Calculated properties

Crystal, Space group, Theory, Result
Y₅Ga₃, C2/c, r2SCAN, crystal elongation from the Wulff construction 1.01; ECS flatness 1.11; Wulff area ratio A_{hkl}/A_total for the dominant form 15 %; weighted surface energy of the Wulff shape 1.20 J/m²; formation energy at a particle size of 5 nm -0.352 eV/atom; Wulff crystal sphericity 0.97
SrGa₂As₂, P2/m, r²SCAN+rVV10, crystal elongation from the Wulff construction 1.12; ECS flatness 1.078; Wulff area ratio A_{hkl}/A_total for the dominant form 67 %; weighted surface energy of the Wulff shape 0.62 J/m²; formation energy at a particle size of 5 nm -0.651 eV/atom; Wulff crystal sphericity 0.80
Hf₄InN, P2/m, r2SCAN, crystal elongation from the Wulff construction 1.01; ECS flatness 1.38; Wulff area ratio A_{hkl}/A_total for the dominant form 31 %; weighted surface energy of the Wulff shape 1.626 J/m²; formation energy at a particle size of 5 nm -0.485 eV/atom; Wulff crystal sphericity 0.90
W₃Si₄, I4/mmm, r2SCAN, crystal elongation from the Wulff construction 1.08; ECS flatness 1; Wulff area ratio A_{hkl}/A_total for the dominant form 28 %; weighted surface energy of the Wulff shape 2.57 J/m²; formation energy at a particle size of 5 nm 0.006 eV/atom; Wulff crystal sphericity 0.96
Ni₃Cu, I4/mmm, r2SCAN, crystal elongation from the Wulff construction 1.001; ECS flatness 1; weighted surface energy of the Wulff shape 2.11 J/m²; formation energy at a particle size of 5 nm 0.224 eV/atom; Wulff crystal sphericity 0.92
Ba₃Nb₂O₇, I4/mmm, r²SCAN+rVV10, crystal elongation from the Wulff construction 1; ECS flatness 1.846; Wulff area ratio A_{hkl}/A_total for the dominant form 47 %; weighted surface energy of the Wulff shape 1.04 J/m²; formation energy at a particle size of 5 nm -3.003 eV/atom; Wulff crystal sphericity 0.85
Nb₂Se₃, P2₁/m, r²SCAN+rVV10, crystal elongation from the Wulff construction 1.04; ECS flatness 2.25; Wulff area ratio A_{hkl}/A_total for the dominant form 53 %; weighted surface energy of the Wulff shape 0.58 J/m²; formation energy at a particle size of 5 nm -0.903 eV/atom; Wulff crystal sphericity 0.77
Ni₂GaS₃, Cc, r2SCAN, crystal elongation from the Wulff construction 1.02; ECS flatness 1.09; Wulff area ratio A_{hkl}/A_total for the dominant form 30 %; weighted surface energy of the Wulff shape 0.57 J/m²; formation energy at a particle size of 5 nm -0.483 eV/atom; Wulff crystal sphericity 0.92
TiTa₈W₂, C2/m, r2SCAN, crystal elongation from the Wulff construction 1.06; ECS flatness 1.014; weighted surface energy of the Wulff shape 2.74 J/m²; formation energy at a particle size of 5 nm 0.352 eV/atom; Wulff crystal sphericity 0.95
CeScSb, I4/mmm, r²SCAN+rVV10, crystal elongation from the Wulff construction 1; ECS flatness 1.1; Wulff area ratio A_{hkl}/A_total for the dominant form 41 %; weighted surface energy of the Wulff shape 1.091 J/m²; formation energy at a particle size of 5 nm -0.726 eV/atom; Wulff crystal sphericity 0.95
W3MnB4, Pmm2, r2SCAN, crystal elongation from the Wulff construction 1.03; ECS flatness 1.01; weighted surface energy of the Wulff shape 2.639 J/m²; formation energy at a particle size of 5 nm -0.187 eV/atom; Wulff crystal sphericity 0.91
GeSe₃, P2₁/m, r²SCAN+rVV10, crystal elongation from the Wulff construction 1.04; ECS flatness 1.12; Wulff area ratio A_{hkl}/A_total for the dominant form 25 %; weighted surface energy of the Wulff shape 0.25 J/m²; formation energy at a particle size of 5 nm -0.001 eV/atom; Wulff crystal sphericity 0.90
NaSc₃Se₄, P6₃/mmc, r²SCAN+rVV10, crystal elongation from the Wulff construction 1; ECS flatness 1.26; weighted surface energy of the Wulff shape 0.828 J/m²; formation energy at a particle size of 5 nm -1.692 eV/atom; Wulff crystal sphericity 0.95
CdZn4TeSe4, I-4m2, r²SCAN+rVV10, crystal elongation from the Wulff construction 1; ECS flatness 1.02; Wulff area ratio A_{hkl}/A_total for the dominant form 68 %; weighted surface energy of the Wulff shape 0.49 J/m²; formation energy at a particle size of 5 nm -0.631 eV/atom; Wulff crystal sphericity 0.91
Sc₂SbTe, R3̄m, r²SCAN+rVV10, crystal elongation from the Wulff construction 1; ECS flatness 1.01; Wulff area ratio A_{hkl}/A_total for the dominant form 97 %; weighted surface energy of the Wulff shape 0.652 J/m²; formation energy at a particle size of 5 nm -1.100 eV/atom; Wulff crystal sphericity 0.81
Ca₃TaN₃, Cmcm, r2SCAN, crystal elongation from the Wulff construction 1.18; ECS flatness 1.024; Wulff area ratio A_{hkl}/A_total for the dominant form 31 %; weighted surface energy of the Wulff shape 0.93 J/m²; formation energy at a particle size of 5 nm -1.116 eV/atom; Wulff crystal sphericity 0.87
rhombohedral Bi2Te3, R-3m, r²SCAN+rVV10, crystal elongation from the Wulff construction 1; ECS flatness 2.682; Wulff area ratio A_{hkl}/A_total for the dominant form 51 %; weighted surface energy of the Wulff shape 0.29 J/m²; formation energy at a particle size of 5 nm -0.176 eV/atom; Wulff crystal sphericity 0.80
Nd₂MgSnO₆, P2₁/c, r²SCAN+rVV10, crystal elongation from the Wulff construction 1.02; ECS flatness 1.034; Wulff area ratio A_{hkl}/A_total for the dominant form 29 %; weighted surface energy of the Wulff shape 1.69 J/m²; formation energy at a particle size of 5 nm -2.940 eV/atom; Wulff crystal sphericity 0.94
alpha-MnO₂, -, r²SCAN+U+rVV10, crystal elongation from the Wulff construction 1.57; ECS flatness 1; Wulff area ratio A_{hkl}/A_total for the dominant form 38 %; weighted surface energy of the Wulff shape 1.34 J/m²; formation energy at a particle size of 5 nm -1.696 eV/atom; Wulff crystal sphericity 0.91
La₃Ru₂Ge₄, C2/m, r²SCAN+rVV10, crystal elongation from the Wulff construction 1.13; ECS flatness 1.045; Wulff area ratio A_{hkl}/A_total for the dominant form 19 %; weighted surface energy of the Wulff shape 1.28 J/m²; formation energy at a particle size of 5 nm -0.569 eV/atom; Wulff crystal sphericity 0.94
YbAuSi, Imm2, r²SCAN+rVV10, crystal elongation from the Wulff construction 1.04; ECS flatness 1.17; Wulff area ratio A_{hkl}/A_total for the dominant form 43 %; weighted surface energy of the Wulff shape 1.313 J/m²; formation energy at a particle size of 5 nm -0.628 eV/atom; Wulff crystal sphericity 0.93
In₂GeSe, I4̄2d, r²SCAN+rVV10, crystal elongation from the Wulff construction 1.11; ECS flatness 1; Wulff area ratio A_{hkl}/A_total for the dominant form 42 %; weighted surface energy of the Wulff shape 0.641 J/m²; formation energy at a particle size of 5 nm -0.165 eV/atom; Wulff crystal sphericity 0.95
La₃Bi₂Te, Immm, r²SCAN+rVV10, crystal elongation from the Wulff construction 1; ECS flatness 1.004; weighted surface energy of the Wulff shape 0.64 J/m²; formation energy at a particle size of 5 nm -1.301 eV/atom; Wulff crystal sphericity 0.81
Sr3CuAu2, Pnma, r²SCAN+rVV10, crystal elongation from the Wulff construction 1.23; ECS flatness 1.086; Wulff area ratio A_{hkl}/A_total for the dominant form 43 %; weighted surface energy of the Wulff shape 0.67 J/m²; formation energy at a particle size of 5 nm -0.384 eV/atom; Wulff crystal sphericity 0.92
CuZn2GaTe4, I-42m, r²SCAN+rVV10, crystal elongation from the Wulff construction 1.03; ECS flatness 1; Wulff area ratio A_{hkl}/A_total for the dominant form 60 %; weighted surface energy of the Wulff shape 0.49 J/m²; formation energy at a particle size of 5 nm -0.313 eV/atom; Wulff crystal sphericity 0.91
LiAg₂Al, Fm3̄m, r²SCAN+rVV10, crystal elongation from the Wulff construction 1; ECS flatness 1; weighted surface energy of the Wulff shape 1.21 J/m²; formation energy at a particle size of 5 nm -0.062 eV/atom; Wulff crystal sphericity 0.97
NbMo₂O₆, P4₂/mnm, r2SCAN, crystal elongation from the Wulff construction 1.29; ECS flatness 1; Wulff area ratio A_{hkl}/A_total for the dominant form 42 %; weighted surface energy of the Wulff shape 1.26 J/m²; formation energy at a particle size of 5 nm -2.183 eV/atom; Wulff crystal sphericity 0.93
LaPtAu₂, C2/c, r²SCAN+rVV10, crystal elongation from the Wulff construction 1.13; ECS flatness 1.05; Wulff area ratio A_{hkl}/A_total for the dominant form 16 %; weighted surface energy of the Wulff shape 1.29 J/m²; formation energy at a particle size of 5 nm -0.610 eV/atom; Wulff crystal sphericity 0.96
Sr2Nb5O9, P4/mmm, r2SCAN, crystal elongation from the Wulff construction 1; ECS flatness 1.15; Wulff area ratio A_{hkl}/A_total for the dominant form 41 %; weighted surface energy of the Wulff shape 1.375 J/m²; formation energy at a particle size of 5 nm -2.641 eV/atom; Wulff crystal sphericity 0.89
Cu₇Si, Fm3̄m, r2SCAN, crystal elongation from the Wulff construction 1; ECS flatness 1; weighted surface energy of the Wulff shape 1.517 J/m²; formation energy at a particle size of 5 nm 0.102 eV/atom; Wulff crystal sphericity 0.93
Ti₆AlSn, P6̄m2, r²SCAN+rVV10, crystal elongation from the Wulff construction 1.04; ECS flatness 1; weighted surface energy of the Wulff shape 2.149 J/m²; formation energy at a particle size of 5 nm -0.023 eV/atom; Wulff crystal sphericity 0.96
CuPS, Pnma, r2SCAN, crystal elongation from the Wulff construction 1.07; ECS flatness 1.099; Wulff area ratio A_{hkl}/A_total for the dominant form 37 %; weighted surface energy of the Wulff shape 0.51 J/m²; formation energy at a particle size of 5 nm -0.224 eV/atom; Wulff crystal sphericity 0.89